First-principles data

At the transition-state theory on rev-vdW-DF2//r2SCAN+rVV10 (no better than guessing on published processes) level, the initial uptake of tricarbonyl(trimethylenemethane)ruthenium after the inhibitor trichloro(propyl)silane (100 Pa; a full layer wherever it stays) on bare TiN(100) vs. amorphous SiO2 (4.1 OH nm⁻²) (at 10 Pa precursor) (remark: this method missed its lab check on sticking probabilities; first steps on ideal surfaces, not a film's selectivity; one patch of a glass that a learned potential made; the limits are for a further step that takes 1 s or no time; the reference surface relaxed to a lower form; the slab has a lower form; this approach missed its lab check on selectivity; uptake on TiN(100) is rough) shows a log₁₀ of uptake rate on TiN(100) over SiO2 (lower limit, 250 °C) of -6.7, a log₁₀ of uptake rate on TiN(100) over SiO2 (lower limit, 350 °C) of -7.5, an upper limit of the base-10 logarithm of the uptake rate on TiN(100) relative to SiO2 at 250 °C of -2.5 and an upper limit of the base-10 logarithm of the uptake rate on TiN(100) relative to SiO2 at 350 °C of -0.1.